Simulation summary

According to MACE-MPA-0 (machine-learned potential), AlGeN2 [P63/mmc] has a formation energy of -0.19 eV/atom.
According to GGA-PBE, NbO₆Pb₂Zr [Fm3̄m] (remark: doubtful: it includes the strain energy of another functional's geometry) has a formation energy of -2.18 eV/atom.
At the GGA-PBE level, AgMo₄ [Fmmm] shows a formation energy of 0.19 eV/atom.
At the GGA-PBE level, Ge₃SrZn₆Zr [P6̄] (remark: doubtful: it includes the strain energy of another functional's geometry) shows a formation energy of -0.24 eV/atom.
According to AM05, MoNb₂S₈Ti [Cm] (remark: doubtful: it includes the strain energy of another functional's geometry) has a formation energy of -0.74 eV/atom.
At the PBE+U level, CrNaO₈Tm₄ [Cmmm] shows a formation energy of -3.14 eV/atom.
At the MACE-MPA-0 (machine-learned potential) level, Fe₂Ni [I4/mmm] (initial space group I4/mmm) shows a formation energy of 0.00 eV/atom.
According to SCAN, AgIn [Pm3̄m] (remark: doubtful: it includes the strain energy of another functional's geometry) has a formation energy of 0.08 eV/atom.
According to BLYP, AlCoNiTi [P4mm] (remark: doubtful: it includes the strain energy of another functional's geometry) has a formation energy of -0.52 eV/atom.
At the GGA-PBE level, O₄SiSn [Cmmm] shows a formation energy of -1.93 eV/atom.
According to GGA-PBEsol, MoS₅Ti [Pmn2₁] (remark: doubtful: the cell's symmetry or starting geometry may have kept it from a lower structure) has a formation energy of -0.53 eV/atom.
According to GGA-PBEsol, Li₄MoO₄ [I4/m] has a formation energy of -1.95 eV/atom.
According to PET-MAD-S 1.6+D3(BJ) (machine-learned potential), InN₂Sc [Pna2₁] has a formation energy of -1.07 eV/atom.
According to LDA, HgGaSeTe [P-6m2] (remark: doubtful: it includes the strain energy of another functional's geometry) has a formation energy of -0.12 eV/atom.
At the GGA-PBE level, Al₄HoMn [Cmcm] shows a formation energy of -0.30 eV/atom.
At the GGA-PBEsol level, SnGe2S3 [P-3m1] shows a formation energy of -0.34 eV/atom.
According to GGA-PBE, AuCuNiSn [Pmm2] (remark: doubtful: it includes the strain energy of another functional's geometry) has a formation energy of 0.00 eV/atom.
At the GGA-PBE level, a freestanding sheet of Bi₂Ga₄Se₆Te₃ shows a formation energy of -0.29 eV/atom.
According to GGA-PBEsol, AlCuRu [I4mm] has a formation energy of -0.16 eV/atom.
At the r²SCAN level, GaIn₄N₈Sc₃ [P3m1] shows a formation energy of -0.84 eV/atom.
At the LAK level, S₄SnTi [P3̄m1] (remark: doubtful: it includes the strain energy of another functional's geometry) shows a formation energy of -0.96 eV/atom.
At the GGA-PBE level, O₆Sr₂TaTi [P4/mmm] shows a formation energy of -3.06 eV/atom.
At the WC level, C₂N₃Ti₅ [R3̄m] (remark: doubtful: it includes the strain energy of another functional's geometry) shows a formation energy of -1.57 eV/atom.
According to GGA-PBE, Al3CuS3Te2 [P-62m] has a formation energy of -0.42 eV/atom.